Simulation summary

Within DFT-r2SCAN, Ti5AuSb3 (P63/mcm) is found to have a minimum Ti–Au interatomic distance of 2.71 Å, a Ti–Ti nearest-neighbor distance of 2.78 Å and a minimum Ti–Sb interatomic distance of 2.79 Å. La2Pd3Ge (Fmmm) was studied in DFT-r2SCAN, where its Ge-site V_zz equals 3.85 ×10²¹ V/m², its EFG asymmetry (Ge) equals 0.57, its magnitude of e²qQ/h at the Ge site equals 18.3 MHz and its highest pure quadrupole resonance frequency of germanium equals 2.96 MHz. Cd2ZnTe2Se (Cmc21) was studied in r2SCAN+rVV10 shifted to the HSE06 gap, where its computed optical absorption onset relative to E_g equals 0.09 eV, its photon energy at which the direct absorption coefficient reaches 10 μm⁻¹ equals 3.23 eV, its α_direct at λ = 589 nm equals 3.3 per μm and its ideal solar cell efficiency η (thickness L = 0.5 μm, direct absorption) equals 24.7 %. HfMnSi (P-62m) was studied in DFT-r2SCAN, where its formation energy per atom equals -0.72 eV atom⁻¹. Within DFT-r2SCAN, Sr3In2Sn2 (Immm) is found to have a Sn 5p PDOS per atom integrated over occupied states of 3.6 and a DOS-weighted average of E − E_F over occupied Sn 5p states of -1.85 eV. Pb2Ni(PO4)2 (P21/c) was studied in r2SCAN+U, where its size of the spin moment per nickel atom with spin-orbit interaction included equals 1.72 μ_B. Within r2SCAN+U, LiTlCo2F8 (Cmmm) is found to have a computed band gap of 1.54 eV. Within r2SCAN+rVV10, K2Tl2PbCl6 (C2/m) is found to have an average electron effective mass of 0.66 mₑ. HfMoN2 (Pnma) was studied in DFT-r2SCAN, where its stiffness coefficient c11 equals 555 GPa, its stiffness coefficient c12 equals 128 GPa, its stiffness coefficient c13 equals 220 GPa, its stiffness coefficient c22 equals 569 GPa, its stiffness coefficient c23 equals 206 GPa and its stiffness coefficient c33 equals 530 GPa. Within DFT-r2SCAN, YPd2CuAl4 (R-3m) is found to have a minimum Cu–Al interatomic distance of 2.47 Å, a minimum Pd–Al interatomic distance of 2.52 Å and a minimum Y–Al interatomic distance of 3.06 Å. Within DFT-r2SCAN, Mg3TaPt12 (P4/mmm) is found to have a real part of the relative permittivity at 633 nm of -0.34 and an Im(ε) at 633 nm of 42. LiTiCoSi (F-43m) was studied in DFT-r2SCAN, where its formation energy per atom equals -0.59 eV atom⁻¹.